First-principles data

Crystal, Space group, System, Method, Remark, Result, observed
Nb-W-Mo compound NbWMo, P3m1, -, SevenNet-l3i5 (machine-learned potential), -, volume 16.7 Å³/atom, -
Cd₁₂S₉TeSe₂, P31m, -, PET-OMat-S (machine-learned potential), -, volume 27.5 Å³/atom, -
MoVS2Se2, P3m1, "neutral H interstitial, 24-atom cell", optB86b-vdW, -, density of states within about 0.4 eV of the Fermi energy 0.257 states/eV per atom; spin polarization near EF -11.93 %; net spin magnetic moment per cell 2.113 Bohr magnetons; largest local magnetic moment (spin contribution) 0.593 Bohr magnetons, -
GaAlO3, R3c, "(11-20) surface, 9.8 Å film", DFT (PBEsol), -, electron affinity (EA) 4.84 eV, -
ordered Ge₀.₅Si₂.₅N₄, Pm, "neutral V_N (site 1 of 8), cell size N_atoms = 28", DFT (PBEsol), -, net spin magnetic moment per cell 0.957 Bohr magnetons; largest local magnetic moment (spin contribution) 0.196 Bohr magnetons, -
HgS, -, "(110) film, about 12 Å thick", HSE06@PBE, -, calculated bandgap 1.15 eV, -
HfZrTi2O8, Cmm2, -, DFT (PBEsol), -, cell parameter a 6.664 Å; unit-cell edge length b 6.673 Å; unit-cell parameter c 6.178 Å, -
Ga₂NP(112̄0) surface, P3m1, 5.3 Å thick, vdW-DF2, -, calculated Eg (direct) 1.080 eV, -
Li-Ni-In compound Li₂NiIn, F4̄3m, "neutral In_Li (next to 4 In and 4 Li), 32-atom cell, μi = μi(pure element)", MACE-MPA-0 (machine-learned potential), -, formation enthalpy 0.47 eV, -
half-Heusler FeNbSb, -, "Se_Sb, 1/8 substitution", DFT (r2SCAN), -, cell parameter a 5.898 Å; average distance from the dopant site to its 4 nearest neighbors 2.489 Å; volume change per atom -1.306 %, -
La2TiBiO6, R3, "Zr substituting for Ti, 1 in 4", DFT (PBEsol), -, substitution energy E_sub -0.80 eV, -
Nb-W compound NbW₄, I4/mmm, "(1 1 0) surface plane, 6.7 Å thick", DFT (PBEsol), -, E_vac − EF 4.81 eV, -
Ga5P2As2Sb, R3m, "(11-20) surface, 8.1 Å film", PBE+D3, -, ionization potential (IP) 4.96 eV, -
aluminum chloride (AlCl₃), -, "Cd_Al in a sheet, 1/8 substitution", DFT (PBE), -, net spin magnetic moment per cell 1 Bohr magnetons; largest local magnetic moment (spin contribution) 0.049 Bohr magnetons, -
CdI2-type PtSe₂, -, "atomically thin sheet, 2L", PBE+D3(BJ), -, cleavage energy 0.71 J m-2, -
Au-In-Sn compound Au₂In₃Sn, R3̄m, "(101̄1) surface plane, 4.0 Å thick", DFT (PBEsol), -, calculated bandgap 0.00 eV, -
Sr-Al compound SrAl₄, I4/mmm, "Ge_Al (5-fold site), 12.5% Ge-doped", DFT-LDA, -, density of states within about 0.4 eV of the Fermi energy 0.355 states/eV per atom, -
CdZn5Se5Te, Cm, -, hybrid DFT (HSE06), -, calculated max. energy gap near EF 1.902 eV; calculated ε(lowest unoccupied) − ε(highest occupied) 1.902 eV, -
Al₂InNP₂(112̄0) surface, P3m1, 3.7 Å thick, HSEsol, -, calculated Eg (direct) 2.957 eV, -
bct C, I4/mmm, "neutral Cᵢ, 32-atom cell, μi = μi(pure element)", SevenNet-l3i5 (machine-learned potential), doubtful, formation enthalpy 6.68 eV, -
SnSiO4, Pmn21, "(100) surface, 8.9 Å film", PBE0@PBE, -, calculated Eg (direct) 2.980 eV, -
cobalt nickel silicide (CoNiSi₄), C2/m, "(0 0 1) surface plane, 6.4 Å thick", SevenNet-0 (machine-learned potential), -, E_surf 1.25 J m-2, -
niobium arsenide (NbAs), I4₁md, "(1 1 0) surface plane, 6.1 Å thick", DFT-LDA, doubtful: it includes the strain energy of another functional's geometry, E_surf 2.24 J m-2, -
scandium vanadium boride (ScVB₂), P2₁/m, -, PET-OMat-S (machine-learned potential), -, volume 11.0 Å³/atom, -
Ti-Zn compound TiZn, -, "(110)-oriented film, thickness t ≈ 9 Å", DFT (PBE), -, E_vac − EF 4.51 eV, -
iron nickel boride (FeNiB₂), Amm2, "neutral V_B (site 2 of 2), 24-atom cell, μi = μi(pure element)", DFT (PBE), doubtful: it includes the strain energy of another functional's geometry, formation enthalpy 0.74 eV, -
lead cadmium telluride (PbCdTe₂), R3̄m, "(112̄0) surface plane, 8.8 Å thick", DFT (PBEsol), -, E_surf 0.29 J m-2, -
TiSiO₄(0 1 0) surface, Cmmm, 12.5 Å thick, DFT (PBE), -, ionization potential (IP) 7.61 eV, -
ordered In₀.₅Ga₀.₅Te, R3̄m, -, optB88-vdW, -, density of states within about 0.4 eV of the Fermi energy 0.416 states/eV per atom, -
FeNi3B2, Fmm2, "(110) surface, 7.2 Å film", DFT (PBEsol), not the ground state, E_vac − EF 4.75 eV, -
rutile TiO2, P42/mnm, "(110) surface, 13.1 Å film", RPBE, -, calculated Eg (direct) 2.058 eV, "bulk TiO2 (rutile, P42/mnm): smallest direct gap = 3.2 eV"
indium selenide (InSe), -, "Sn_In in a sheet, 1/24 substitution", DFT (r2SCAN), -, E_vac − EF 4.47 eV, -